DFT results

## ordered SnS$_{0.5}$Se$_{0.5}$(11$\bar{2}$0) slab [R$\bar{3}$m, rhombohedral], t$_{film}$ = 6.2 Å
MACE-MPA-0 (machine-learned potential) results
surface energy: 0.4 J/m2

## FeSi-type RhSn(001) slab, t$_{film}$ = 5.1 Å
GGA-PBEsol results
surface energy: 1.2 J/m2

## antifluorite potassium hexachloroplatinate(111) slab, t$_{film}$ = 17.3 Å
LDA results
surface energy: 0.2 J/m2

## InGaAlP$_{3}$ (indium gallium aluminum phosphide) [Cm, monoclinic], (010) slab, t$_{film}$ = 5.9 Å
LDA results
remark: doubtful: it includes the strain energy of another functional's geometry
surface energy: 1.0 J/m2

## ordered ZnSe$_{0.2}$Te$_{0.8}$(11$\bar{2}$0) slab [R3m, rhombohedral], t$_{film}$ = 4.2 Å
GGA-PBE results
remark: doubtful: it includes the strain energy of another functional's geometry
surface energy: 0.2 J/m2

## ordered Sn$_{0.5}$Ge$_{0.5}$O$_{2}$(010) slab [P2$_{1}$/c, monoclinic], t$_{film}$ = 9.8 Å
rigid-ion Morse (force field) results
surface energy: 2.0 J/m2

## intermetallic ScTaRu$_{2}$(110) slab [Fm$\bar{3}$m, cubic], t$_{film}$ = 4.4 Å
PET-MAD-S 1.6 (machine-learned potential) results
surface energy: 2.3 J/m2

## TaMoN$_{2}$ (tantalum molybdenum nitride) [P$\bar{3}$m1, trigonal], (10$\bar{1}$0) slab, t$_{film}$ = 5.0 Å
GGA-PBEsol results
surface energy: 2.2 J/m2

## NiAs-type chromium monotelluride(10$\bar{1}$0) slab, t$_{film}$ = 10.7 Å
MACE-MPA-0 (machine-learned potential) results
surface energy: 0.5 J/m2

## Cd$_{3}$Se$_{2}$Te(11$\bar{2}$0) slab [P3m1, trigonal], t$_{film}$ = 8.8 Å
TPSS results
remark: doubtful: it includes the strain energy of another functional's geometry
surface energy: 0.2 J/m2

## LiAg2 [P2/m], (001) surface, 13.8 Å film
GGA-PBEsol results
surface energy: 0.9 J/m2

## 2H-LiNbS2 [P63/mmc], (11-20) surface, 8.4 Å film
GGA-PBE results
surface energy: 1.5 J/m2

## TiTaNbC3 [P3m1], (11-20) surface, 9.3 Å film
LDA results
surface energy: 3.9 J/m2

## NiSeS [P21/c], (001) surface, 11.4 Å film
GGA-PBE results
surface energy: 0.2 J/m2

## WN (tungsten mononitride) [P6$_{3}$mc, hexagonal], (10$\bar{1}$0) slab, t$_{film}$ = 5.0 Å
MACE-MPA-0 (machine-learned potential) results
surface energy: 1.6 J/m2

## Al$_{2}$AsN(010) slab [Cm, monoclinic], t$_{film}$ = 3.6 Å
MACE-MPA-0 (machine-learned potential) results
surface energy: 0.4 J/m2

## CsCl-type cobalt aluminide(110) slab, t$_{film}$ = 22.2 Å
GGA-PBEsol results
remark: doubtful: it includes the strain energy of another functional's geometry
surface energy: 2.5 J/m2

## Au$_{2}$S$_{3}$ (gold(III) sulfide) [Fdd2, orthorhombic], (010) slab, t$_{film}$ = 10.8 Å
GGA-PBE results
surface energy: 0.3 J/m2

## PdNiGaAs (palladium nickel gallium arsenide) [Pmn2$_{1}$, orthorhombic], (100) slab, t$_{film}$ = 5.2 Å
r²SCAN results
surface energy: 1.2 J/m2

## ZrTiSi4 [C2/m], (110) surface, 7.0 Å film
SevenNet-0 (machine-learned potential) results
surface energy: 1.7 J/m2

## NaSc2AgO4 (sodium scandium silver oxide) [C2/m], (010) slab, 6.4 Å film
MACE-MPA-0+D3(BJ) (machine-learned potential) results
surface energy: 1.5 J/m2

## ReP$_{3}$ (rhenium phosphide) [Pnma, orthorhombic], (001) slab, t$_{film}$ = 5.2 Å
PET-OMAD-S (machine-learned potential) results
surface energy: 1.9 J/m2

## intermetallic W$_{4}$Ag(010) slab [Fmmm, orthorhombic], t$_{film}$ = 8.9 Å
EAM (force field) results
surface energy: 2.1 J/m2

## YScN$_{2}$ (yttrium scandium nitride) [C2/m, monoclinic], (010) slab, t$_{film}$ = 8.3 Å
RPBE results
remark: doubtful: it includes the strain energy of another functional's geometry
surface energy: 2.3 J/m2